optB88-vdW//rev-vdW-DF2 gives the reaction RuCp2* → Ru(Cp)* + (Cp)* on Ru(0001) precovered with 10.1 H per nm² (1.59 nm² cell) (remark: the same calculation in rev-vdW-DF2 missed its lab check on clean surfaces' barriers; the search may have missed a lower arrangement of the layer; DFT didn't follow the whole path) an activation barrier relative to the adsorbed reactant of 1.41 eV and a transition-state energy referenced to the vapor-phase reactant of 0.53 eV.
harmonic transition-state theory on RPBE//rev-vdW-DF2 gives the reaction Ni(CH3CH(CH2)CH3)(tmeda)Cl* → Ni(CH3C(CH2)CH3)(tmeda)Cl* + H* on Al/Ni-terminated NiAl(110) (tmeda: tetramethylethylenediamine) a log10 k$_{fwd}$ (s⁻¹) at 200 °C of -0.6, a log10 k$_{fwd}$ (s⁻¹) at 300 °C of 1.9, a log10 k$_{fwd}$ (s⁻¹) at 400 °C of 3.6 and a base-10 logarithm of the per-site reverse rate constant in s⁻¹ at 300 °C and unit coverages of -1.0.
scalar-relativistic MP2 predicts that a free pair of neutral yttrium and cesium atoms (most stable electronic state found, E = 0 for the dissociated atoms) (remark: not checked against measurements) has an interatomic potential at 0.8 Å of 635.7 eV, an interatomic potential at 0.9 Å of 412.3 eV, an interatomic potential at 1 Å of 279.8 eV, an interatomic potential at 1.1 Å of 193.9 eV, an interatomic potential at 1.2 Å of 135.5 eV and an interatomic potential at 1.3 Å of 96.49 eV.
r2SCAN+rVV10 predicts that the reaction SiMe3(NMe2) → SiMe3* + NMe2* (opening one of the surface's Si-O bonds; SiMe3(NMe2) = (dimethylamino)trimethylsilane) on α-cristobalite SiO2(101) with 4.9 Si-H per nm² (1.63 nm² cell) has a Bader partial charge on the reacting O atom in the transition-state structure of -1.66 e and a Bader partial charge on the reacting N atom in the transition-state structure of -1.52 e.
r2SCAN meta-GGA gives an O atom (bonded to 2 Ga and 1 Zn; 2.87 Å from the defect) at interstitial H (charge -1; as H on metal; nearest metals Ga at 1.8 Å, Zn at 1.9 Å, In at 2.0 Å, Ga at 3.3 Å and Zn at 3.7 Å) in amorphous indium gallium zinc oxide with an atomic ratio of In:Ga:Zn = 2:2:1 (remark: such values missed their lab check; a learned potential made the glass; usually not the lowest form at this charge) a ¹⁷O NMR quadrupolar coupling parameter C_Q of 5.09 MHz and an electric-field-gradient (EFG) asymmetry η of 0.21.
LDA + Kubo-Greenwood on PBEsol geometries gives ZrSi in amorphous form (quenched from the melt, no thermal motion) (remark: the same calculation in r2SCAN missed its lab check on glasses; a learned potential made the glass) a residual (temperature-independent) part of the resistivity of 199 uOhm cm.
r2SCAN meta-GGA gives a Zn atom (bonded to 4 O; 3.57 Å from the defect) at interstitial H (charge +1; as a hydroxyl; nearest metals In at 2.6 Å, In at 2.7 Å, Zn at 3.0 Å, Zn at 3.6 Å and Zn at 3.8 Å) in a-InGaZnO$_4$ at a low density of 4.75 g/cm³ (remark: such values missed their lab check; a learned potential made the glass) a ⁶⁷Zn quadrupole coupling constant (C_Q) of 26.8 MHz and an electric-field-gradient (EFG) asymmetry η of 0.66.
optB88-vdW//PBE0-D3(BJ) gives the gas-phase reaction Al(CH3CH(CH2)CH3)2Cp → Al(CH3CH(CH2)CH3)(CH3)Cp + CH3CHCH2 (remark: not checked against measurements) a molar enthalpy of reaction at 298 K of 74.8 kJ mol⁻¹.
HSE06 (partly with r2SCAN force constants) + T-matrix and Boltzmann transport gives V_N in gallium mononitride (GaN) (charge state +3, free-carrier scattering neglected, directionally averaged) (remark: the same calculation in r2SCAN missed its lab check on dopants that give free carriers; the defect's scattering is probably a little low; a lower structure may have been missed; this charge state may not be the stable one) a critical defect concentration for a 10% drop in κ$_L$ at 300 K of 4.2e+18 cm^-3 and a critical defect concentration for a 50% drop in κ$_L$ at 300 K of 5.9e+19 cm^-3.
r2SCAN meta-GGA predicts that the N$_{\mathrm{S}}$–H$_{\mathrm{i}}$ pair in molybdenite (moly disulfide) [P6$_3$/mmc] (2H polytype, at the measured lattice, charge 0, C3v symmetry, local vibrational mode: the highest of 5, mainly a stretch of N-H) has a harmonic vibrational frequency of 3451 cm^-1, a harmonic LVM frequency ω after D-for-H substitution at the defect of 2526 cm^-1 and a ν̃_harm (¹⁴N → ¹⁵N at the defect's N) of 3443 cm^-1.
r2SCAN molecular dynamics predicts that the recoil ejection of O from the surface of initially bare W(110), then modified (added O: 7.1 per nm²) (kick along the outward normal to the O atom, which has 3 O-W bonds to the surface and is outermost, 0.85 nm² cell at 0 K, one trajectory after a recoil of 7.773 eV) has a potential energy change at 5.77 fs of 1.75 eV, a potential energy change at 12.93 fs of 4.58 eV, a potential energy change at 23.18 fs of 6.11 eV, a potential energy change at 34.53 fs of 6.70 eV and a potential energy change at 51.78 fs of 7.04 eV.
DD-RSH-CAM predicts that interstitial Ta in zinc-blende InP [F-43m] has a d$_{min}$(Ta–P), q = +2 of 2.37 Å and a d$_{min}$(Ta–P), q = +1 of 2.35 Å.
r2SCAN meta-GGA gives the Re$_{\mathrm{Hf}}$ defect in hafnium(IV) oxide (HfO$_2$) [Pca2$_1$] a d$_{min}$(Re–O), q = -2 of 2.08 Å, a magnitude of the Re displacement from its lattice site for defect charge -2 of 0.55 Å, a d$_{min}$(Re–O), q = -3 of 2.08 Å and a magnitude of the Re displacement from its lattice site for defect charge -3 of 0.71 Å.
PBE0-D3(BJ)//ωB97X-D3(BJ) predicts that the gas-phase ion-pair formation e⁻ + MoF2Cl → MoFCl⁺ + F⁻ + e⁻ (remark: not checked against measurements) has an E$_{th}$ (thermochemical, 0 K) of 10.75 eV.
r2SCAN+rVV10 gives ferroelectric t-BaTiO$_3$(001) (P4mm) between (001)-oriented platinum plates with no voltage across them (25 cation planes thick, ending in TiO2, fcc Pt strained to fit the film, abrupt single-domain model, planes counted from the interface that the polarization points away from) (remark: not checked against measurements) an electronic density of states D(E$_F$) in cation layer 13 of 0.0021 per eV per cation, an electronic density of states D(E$_F$) in cation layer 14 of 6.9e-05 per eV per cation, an electronic density of states D(E$_F$) in cation layer 15 of 0.0083 per eV per cation, an electronic density of states D(E$_F$) in cation layer 16 of 0.00022 per eV per cation, an electronic density of states D(E$_F$) in cation layer 17 of 0.025 per eV per cation and an electronic density of states D(E$_F$) in cation layer 18 of 0.00056 per eV per cation.
rev-vdW-DF2 predicts that atomic O adsorbed on Mo(110) precovered with 1.1 C6H6 per nm² (1.75 nm² cell) (remark: this method missed its lab check on clean surfaces) has a formation energy relative to H$_2$O(g) and H$_2$(g) of -1.87 eV.